First-principles data

rVV10 run on C22H25Br2NO2S2Pb in P-1 finished: formation energy = -0.11 eV/atom
r²SCAN run on Sc2Ru4GaTl in P4/mmm, no. 123 finished: formation energy = -0.24 eV/atom
SevenNet-0 (machine-learned potential) run on ScMnPt2 in P4/mmm, no. 123 finished: formation energy = -0.84 eV/atom
LAK run on CsSrH3 in Pm-3m, no. 221 finished: formation energy = -0.51 eV/atom
rVV10 run on C4H6N2Se3 in P2_1/c, no. 14 finished: formation energy = 0.10 eV/atom
LDA run on LiMgAu8Zn2Ga4 in I4/mmm, no. 139 (remark: doubtful: it includes the strain energy of another functional's geometry) finished: formation energy = -0.27 eV/atom
MS2 run on MgAuB4 in P6/mmm finished: formation energy = 0.22 eV/atom
PET-OMAD-S (machine-learned potential) run on YScCSe in P6_3mc, no. 186 finished: formation energy = -1.21 eV/atom
PBEsol run on Mn3Se4 in Fd-3m, no. 227 finished: formation energy = -0.37 eV/atom
vdW-DF run on ordered GaTe0.5Se0.5 in P3m1, no. 156 finished: formation energy = -0.51 eV/atom
SevenNet-0+D3(BJ) (machine-learned potential) run on CBrN in I4mm, no. 107 finished: formation energy = 0.37 eV/atom; vs experiment: CBrN (Pmmn): formation enthalpy = 33.58 kcal/mol, or 0.4854 eV/atom (298 K)
SOGGA run on PtAg3 in P6_3/mmc, no. 194, P63/mmc symmetry prior to optimization finished: formation energy = 0.21 eV/atom
r²SCAN run on Cd3PbS2Te2 in R3m, no. 160 finished: formation energy = -0.55 eV/atom
PET-OMat-S (machine-learned potential) run on ScNbMn4 in P4/mmm, no. 123 finished: formation energy = 0.01 eV/atom
PBEsol run on CaZn in Pm-3m, no. 221 finished: formation energy = -0.20 eV/atom
r²SCAN run on C7H5BrS2 in P2_1, no. 4 (remark: doubtful: it includes the strain energy of another functional's geometry) finished: formation energy = 0.06 eV/atom
BLYP run on RuCo2NiRh2Al6 in Pmm2, no. 25 (remark: doubtful: it includes the strain energy of another functional's geometry) finished: formation energy = -0.75 eV/atom
r²SCAN run on ScSiO in R-3m, no. 166 finished: formation energy = -2.25 eV/atom
PBEsol run on Ag3VS3Te in R3m finished: formation energy = -0.33 eV/atom
PBEsol run on BaRhBiO6 in P-31m finished: formation energy = -1.29 eV/atom
PBEsol run on La4Y2Si3Se3 in C2/m finished: formation energy = -1.32 eV/atom
SOGGA run on Y3CoGaS7 in P6_3, no. 173, moments aligned ferromagnetically (remark: doubtful: it includes the strain energy of another functional's geometry) finished: formation energy = -1.48 eV/atom
PET-MAD-S 1.6 (machine-learned potential) run on Be8HfNb3 in Fmmm, no. 69 finished: formation energy = -0.22 eV/atom
optB88-vdW run on CoNi6AgAl8 in Cmmm (remark: doubtful: it includes the strain energy of another functional's geometry) finished: formation energy = -0.54 eV/atom
PET-OMat-S (machine-learned potential) run on Hf6AlGaN in P3m1, no. 156 finished: formation energy = -0.61 eV/atom
GAM run on ordered AuCd0.5Zn0.5 in P4/mmm, no. 123 finished: formation energy = -0.18 eV/atom
r²SCAN run on MnZn2InN in P4/mmm finished: formation energy = 0.10 eV/atom
PBEsol run on AlTi2BiO6 in I4mm (remark: doubtful) finished: formation energy = -2.50 eV/atom
r²SCAN run on Pt3B2 in Imma, no. 74 finished: formation energy = -0.12 eV/atom
RPA@r²SCAN run on Bi3AlO in Pm-3m, no. 221 (remark: doubtful: it includes the strain energy of another functional's geometry) finished: formation energy = 0.02 eV/atom
LDA run on TaTi2S2Se4 in P3m1, no. 156 (remark: doubtful: it includes the strain energy of another functional's geometry) finished: formation energy = -1.14 eV/atom
vdW-DF3-opt1 run on MgRuAl in Amm2, no. 38 finished: formation energy = -0.29 eV/atom